formula, space group, system, theory, Seebeck coefficient at 900 K (doping 1e+18 per cm³) [μV/K], Seebeck coefficient at 900 K (doping 1e+19 per cm³) [μV/K], Seebeck coefficient at 900 K (doping 1e+20 per cm³) [μV/K], Seebeck coefficient at 900 K (doping 1e+21 per cm³) [μV/K]
Tb2O2Te, I4/mmm, holes, r2SCAN + SOC, 743, 546, 348, 156